Calculated properties

GGA-PBEsol run on (112̄0) trigonal ordered AlP₀.₂₅As₀.₂₅Sb₀.₅ surface in P3m1, trigonal, 8.3 Å film finished: CBM depth below vacuum = 3.99 eV
r²SCAN run on (100) orthorhombic ordered Hg₀.₂Zn₀.₈Te surface in Imm2, orthorhombic, 8.7 Å film finished: CBM depth below vacuum = 3.52 eV
SOGGA run on (010) orthorhombic TlI₃ surface in Pnma, orthorhombic, 15.5 Å film finished: CBM depth below vacuum = 4.27 eV
r²SCAN run on (010) monoclinic RbKSe₅ surface in Cm, monoclinic, 16.8 Å film finished: CBM depth below vacuum = 3.49 eV
r²SCAN run on (110) Nowotny–Juza LiZnAs surface, 4.2 Å film finished: CBM depth below vacuum = 2.45 eV
HSEsol run on Pb2Cd2SnSe5 in R-3m, (100) surface, 10.7 Å film finished: CBM depth below vacuum = 4.15 eV
rVV10 run on rhombohedral BiAsSe₃ in R3m, rhombohedral, sheet, 1 layer finished: CBM depth below vacuum = 5.22 eV
LDA run on (110) monoclinic NaSnF₂Cl surface in P2₁/m, monoclinic, 10.0 Å film finished: CBM depth below vacuum = 2.48 eV
r²SCAN run on Fr3Bi in Fm-3m, (110) surface, 6.6 Å film finished: CBM depth below vacuum = 1.82 eV
r²SCAN run on (112̄0) trigonal KCaBiI₆ surface in P312, trigonal, 3.9 Å film finished: CBM depth below vacuum = 4.07 eV
r²SCAN+SOC run on (100) monoclinic BaVAs₂O₈ surface in C2/m, monoclinic, 4.1 Å film finished: CBM depth below vacuum = 6.51 eV
r²SCAN run on (112̄0) rhombohedral MgZrO₃ surface in R3̄, rhombohedral, 10.7 Å film finished: CBM depth below vacuum = 2.62 eV
HLE17 run on (010) orthorhombic Mg₂CdS₃ surface in Fdd2, orthorhombic, 12.1 Å film finished: CBM depth below vacuum = 4.17 eV
GGA-PBEsol run on (101̄0) trigonal CaSn₂Te₃ surface in P3̄m1, trigonal, 3.9 Å film finished: CBM depth below vacuum = 4.24 eV
r²SCAN run on AcHO2 in P21, (100) surface, 17.0 Å film finished: CBM depth below vacuum = 1.02 eV
HSE run on RuSnSe in P21/c, (100) surface, 11.8 Å film finished: CBM depth below vacuum = 3.75 eV